DFT results

r²SCAN gives the oxygen vacancy after H addition in the near-interface region of Al₂O₃ (amorphous) on In₂O₃(001) (bixbyite) (in the bixbyite In₂O₃ region, d = 7.3 Å from interface 1) (remark: one site in one model; the passivant doesn't stay bonded at the defect; its depth differs with its charge; not checked against measurements) a binding energy (positive if bound) relative to interstitial H 7.3 Å into the bixbyite In2O3 (Fermi level at the VBM of bixbyite In2O3) of -0.09 eV and a binding energy (positive if bound) relative to interstitial H 7.3 Å into the bixbyite In2O3 (Fermi level at mid-gap of bixbyite In2O3) of -0.09 eV.